Q: What does r2SCAN give for an extra F atom in amorphous TaN (in one cell, at the highest saddle of the easiest endless path, with nearby atoms Ta 2.10, Ta 2.10, Ta 2.20, Ta 2.32 Å away, without zero-point energy) (remark: not checked against measurements; an unconverged hop may be higher; for H in metallic glasses such barriers are mostly above the measured ones; a learned potential made the glass)?
A: The E_a,perm (per atom, vs. F₂ gas) is -0.90 eV and the diffusion activation energy E_D is 2.85 eV.

Task: estimate the r2SCAN+rVV10 result for the reaction Si-O + H2O → Si-OH + H-O of one molecule with one Si-O bond in densified amorphous SiO2 (at one 1.64 Å bond picked for a low product, with the attacked Si bonded to 4 O, and the leaving O to 2 Si at an angle of 123° to the bond) (remark: this method missed its lab check on reaction energies; the glass is a bond-switching model).
Answer: reaction energy relative to the gas-phase molecule and the pristine glass (negative = exothermic) -0.90 eV

Task: estimate the RPBE//rev-vdW-DF2 result for the CoSi₂(111) surface reaction SiCl₂* → SiCl* + Cl* (Si-terminated slab, 16.1 at./nm² of preadsorbed Si) (periodic surface cell of 1.12 square nanometres) (remark: not checked against measurements).
Answer: ΔE_rxn (species adsorbed separately) -0.29 eV

Task: estimate the HSE06 result for O vacancy near the amorphous HfO₂/amorphous In₃GaZn₂O₈ interface (distance to interface 2 = 0.7 Å, in a-In₃GaZn₂O₈, nearest neighbors 1 × Hf, 3 × In) (remark: one site in one model; one charge is only metastable; the glass itself may hold the carrier; not converged with the cell's size; a lower structure may be missing; this method missed its lab check).
Answer: defect level (+2/0) above E_V of a-HfO₂ 2.53 eV and CTL (+2/0) depth below the a-HfO₂ CBM 3.03 eV

Q: What does r2SCAN give for an N vacancy near the interface of Si₃N₄ deposited on the polar faces of GaN (d = 3.3 Å from interface 2 into GaN, (0001̄) N-face of GaN abutting Si₃N₄, NN: 4 Ga) (remark: one site in one model; the same calculation in HSE06 missed its lab check)?
A: The (+3/+1) charge transition level above the VBM of GaN is 0.10 eV and the (+1/0) charge transition level above the VBM of GaN is 2.25 eV.

Q: What does CCSD(T)//ωB97X-D3(BJ) give for the gas-phase ion-pair formation e⁻ + Si(nPr)(OMe) → Si(nPr)⁺ + OCH3⁻ + e⁻ (remark: not checked against measurements)?
A: The thermodynamic energy threshold E_thr at 0 K is 9.90 eV.

Q: What does HSE06 ΔSCF on r2SCAN geometries give for a Ga atom (neighbours O at 1.85, 1.89, 1.92 and 2.04 Å; H at 1.68 Å; nearest metal In at 2.98 Å; 1.68 Å from the defect) at an O vacancy holding one H (charge +1; as H on metal; the missing O was bonded to 3 In and 1 Ga; nearest metals Ga at 1.9 Å, In at 2.3 Å, In at 2.4 Å, In at 2.5 Å and In at 3.0 Å) in low-density amorphous InGaZnO₄ (5.53 g/cm³) (remark: not checked against measurements; a learned potential made the glass; without the cell's charged background, about 0.2 eV higher per unit of positive charge)?
A: The E_B(Ga 2p) − ⟨E_B(Ga 2p, defect-free film)⟩ is -0.21 eV.

Q: What does transition-state theory on optB88-vdW//r2SCAN+rVV10 (no better than guessing on published processes) give for the initial uptake of bis(ethylbenzene)molybdenum after the inhibitor 3-hexyne (100 Pa; a layer with a one-molecule gap in each cell wherever it stays) on pair of bare Mo(110) and, as its reference, amorphous SiO₂ with 4.1 OH/nm² (partial pressure of the precursor: 10 Pa) (remark: r2SCAN+rVV10 missed its lab check on sticking probabilities; first steps on ideal surfaces, not a film's selectivity; one patch of a glass that a learned potential made; the limits are for a further step that takes 1 s or no time; the slab has a lower form; this approach missed its lab check on selectivity; uptake on Mo(110) is rough; uptake on SiO2 is rough)?
A: The lower limit of log10 r_uptake(Mo(110)) − log10 r_uptake(SiO₂) at 150 °C is -2.0, the lower limit of log10 r_uptake(Mo(110)) − log10 r_uptake(SiO₂) at 250 °C is -0.8, the lower limit of log10 r_uptake(Mo(110)) − log10 r_uptake(SiO₂) at 350 °C is -0.7, the log10(uptake rate on Mo(110) / uptake rate on SiO₂) at 150 °C, upper limit is 1.2, the log10(uptake rate on Mo(110) / uptake rate on SiO₂) at 250 °C, upper limit is 3.5 and the log10(uptake rate on Mo(110) / uptake rate on SiO₂) at 350 °C, upper limit is 5.2.